[PBE+D3(BJ)] S₄Ta₂Zn [No. 164], two-dimensional (2D) nanosheet, 1 layer: mean distance to the nearest neighbour = 2.476 Å, height between the outermost atoms = 9.259 Å, lattice constant a = 3.371 Å
[DFT-PBEsol] AgCo₂Cu [No. 8], (010) slab, 7.7 Å film: mean distance to the nearest neighbour = 2.383 Å, distance between the film's outermost nuclei = 6.774 Å, shortest distance between two atoms = 2.268 Å
[DFT-PBEsol] Ga₃SSe₂, two-dimensional (2D) nanosheet: mean distance to the nearest neighbour = 2.405 Å, height between the outermost atoms = 4.899 Å, lattice constant a = 3.702 Å, lattice constant b = 19.19 Å, mean distance from Ga to its 4 nearest neighbours = 2.432 Å
[DFT-PBEsol] tungsten monophosphide, film, in (112̄0) orientation,, about 10 Å thick, with C for the outermost P: mean distance to the nearest neighbour = 2.275 Å, height between the outermost atoms = 7.417 Å, distance from a replaced site to the nearest atom of the rest of the film = 2.059 Å